DFT results

He + Al system (two neutral atoms in free space), ΔE = E_pair − ΣE_atom, lowest electronic state identified by scalar-relativistic Hartree-Fock (remark: not checked against measurements) -> interaction energy (2 Å apart) 0.573 eV, interaction energy (2.2 Å apart) 0.356 eV, interaction energy (2.4 Å apart) 0.216 eV, interaction energy (2.6 Å apart) 0.128 eV, interaction energy (2.8 Å apart) 0.074 eV